First-principles data

* SiO2 on Si(001) with 1.5% biaxial tension, Si atom (bonded to 1 H at 1.68 Å and 4 Si at 2.35 to 2.51 Å; bonded to the added H; 7.8 Å into the Si from the other interface) at interstitial H (charge -1; 8.8 Å into the Si from the interface) in a stack: PBEsol ΔSCF on HSE06 geometries (remark: atoms' shifts narrowly missed their lab check; one small model of the interface; the frozen core made Si's shifts 12% too large in test molecules) silicon 2p core-electron binding energy relative to its average inside the Si with the defect absent -0.43 eV, initial-state term of the Si 2p XPS chemical shift, measured from the mean peak position within the Si layer of the defect-free model -0.45 eV, Si 2p XPS shift, screening part (ref. average peak position inside defect-free silicon) 0.02 eV